compound & system & method & remark & equilibrium defect charge state across the full band gap of Si0.25Ge0.75 [e] \\
\hline
regular Si-Si bond near the interface of SiO2 on relaxed Si0.25Ge0.75(001) & 0.7 Å into the Si0.25Ge0.75 from interface 2, at a site bonded to 2 Ge + 1 O + 1 Si & TASK & one site in one model; shallow levels aren't counted & 0.00 \\